Calculated properties

With PBEsol (partly with r2SCAN force constants) + T-matrix and Boltzmann transport, we obtain for interstitial Ni in 3C-SiC in F-43m (neutral, 1e20 defects/cm³) (remark: the same calculation in r2SCAN missed its lab check; may not be converged in the phonon mesh) a 300 K lattice thermal conductivity with phonon MFPs boundary-limited to 20 nm of 30.7 W/(m K), a 300 K lattice thermal conductivity with phonon MFPs boundary-limited to 100 nm of 68.8 W/(m K) and a 300 K lattice thermal conductivity with phonon MFPs boundary-limited to 1000 nm of 113 W/(m K).